Compound  Space group  Theory  Remark  Result
Y3Pd2PtSn3  P-62m  r2SCAN  -  compression modulus 108 GPa
LiSc2TaO6  R3  r2SCAN  -  E_form -3.36 eV/atom
hexagonal intermetallic Mg2AgAl3  P6_3/mmc, No. 194  r2SCAN  -  resistivity × MFP, worst axis 20.7 ×10⁻¹⁶ Ω m²
tetragonal calcium gold germanide (Ca5Au4Ge)  P4/mmm, No. 123  r2SCAN  metallic, and in good metals electrons carry most of the heat  bulk modulus divided by modulus of rigidity 2.21; longitudinal sound velocity v_L 3.42 km s⁻¹; sound velocity v_T (shear mode) 1.81 km s⁻¹; Debye velocity 2.03 km s⁻¹; characteristic Debye temperature Θ 211 K; κ_min 0.48 W/(m K)
cubic intermetallic BaNiZn3  Pm-3m, No. 221  r2SCAN  -  computed bandgap energy 0.00 eV
hexagonal scandium manganese aluminum germanide (ScMn6AlGe5)  P-6m2, No. 187  r2SCAN  -  average volume of scandium atoms by Bader partitioning 11.2 Å³; average volume of manganese atoms by Bader partitioning 12.6 Å³; average volume of aluminum atoms by Bader partitioning 10.6 Å³; average volume of germanium atoms by Bader partitioning 18.6 Å³
tetragonal chromium hydride (CrH2)  I4/mmm, No. 139  r2SCAN  -  compression modulus 100 GPa
monoclinic rubidium sodium yttrium fluoride (RbNaYF5)  C2/c, No. 15  r2SCAN shifted to the HSE06 gap  -  n (λ = 589 nm, E at 3° to c) 1.36; refractive index along the b axis at 589 nm 1.38; refractive index nearly perpendicular to (100) at a wavelength of 589 nm 1.38
orthorhombic intermetallic AgZn2Al  Pmmm, No. 47  r2SCAN  -  small-sphere absorption in water over the 400–700 nm range 8.8 μm²/μm³; small-sphere absorption in water over the 700–1350 nm range 1.9 μm²/μm³
olivine-type Mg2SiS4  Pnma, No. 62  r2SCAN  -  electronic band gap at the r2SCAN level without SOC 3.46 eV
C17H9F4N  P-1  r2SCAN+rVV10  -  main component V_zz of the EFG tensor at N -7.98 ×10²¹ V/m²; asymmetry parameter of the electric field gradient at N 0.11; absolute value of eQV_zz/h at the nitrogen nucleus 3.95 MHz; highest pure quadrupole resonance frequency of nitrogen 3.06 MHz
cubic rubidium lithium cerium iodide (Rb2LiCeI6)  Fm-3m, No. 225  r2SCAN+U  -  ΔE_hull 52 meV atom⁻¹; D_calc 4.01 g/cm³
orthorhombic cesium chromium arsenide (Cs2CrAs2)  Ibam, No. 72  HSE06  -  computed bandgap energy 0.00 eV
tetragonal ordered Rb0.5K0.5LiSe  P4mm, No. 99  r2SCAN+rVV10  -  energy separation between the two highest valence bands 0.00 eV
orthorhombic barium samarium gold telluride (BaSmAuTe3)  Cmcm, No. 63  r2SCAN+rVV10 shifted to the HSE06 gap  -  refractive index in the long-wavelength limit 2.99; clamped-ion dielectric permittivity ε(∞) 8.96; refractive index at 589 nm 3.51; birefringence in the long-wavelength limit 0.082; birefringence Δn at 589 nm 0.126; direct-transition absorption onset at α = 1 × 10⁴ cm⁻¹ 1.79 eV
glauberite (Na2Ca(SO4)2)  -  r2SCAN  -  C46 0.9 GPa
cubic intermetallic HfIr2Zn  Fm-3m, No. 225  r2SCAN  -  E_form -0.80 eV/atom
C17H16BrNO  P21  r2SCAN+rVV10 shifted to the HSE06 gap  -  direct-transition absorption onset at α = 1 × 10⁴ cm⁻¹ 3.58 eV; computed E_onset − E_g 0.11 eV; direct-transition absorption onset at α = 10 × 10⁴ cm⁻¹ 4.43 eV; 589 nm absorption coefficient due to k-conserving transitions 0.00 per μm; ideal solar cell efficiency for a 0.5 μm thick absorber with direct absorption only 1.0 %
orthorhombic intermetallic LaMg6Zn6  Immm, No. 71  r2SCAN  -  partial DOS of La 5d states at E_F per eV and La atom 0.76; partial DOS of La 4f states at E_F per eV and La atom 0.090; partial DOS of Zn 3d states at E_F per eV and Zn atom 0.005
rhombohedral sodium indium neptunium chloride (Na2InNpCl6)  R3, No. 146  r2SCAN+U  -  ΔE_hull 46 meV atom⁻¹; D_calc 3.46 g/cm³
tetragonal intermetallic Ga2Al2Sn  P4/mbm, No. 127  r2SCAN  -  resistivity × MFP, worst axis 9.82 ×10⁻¹⁶ Ω m²
orthorhombic copper scandium sulfide (CuSc7S5)  Cmcm, No. 63  r2SCAN  -  atomic volume 18.4 Å^3/atom
monoclinic potassium lithium cerium sulfide (K2Li2CeS4)  C2/m, No. 12  r2SCAN  -  atomic volume 23.6 Å^3/atom
monoclinic thallium terbium bismuth selenide (Tl2TbBiSe4)  P2/m, No. 10  r2SCAN+rVV10  -  m_e* 0.24 m0